{"compound": "Rb2Cd2F4BrCl", "space_group": "I4mm, #107", "method": "MS-PBEl", "E_form [eV atom⁻¹]": -2.00}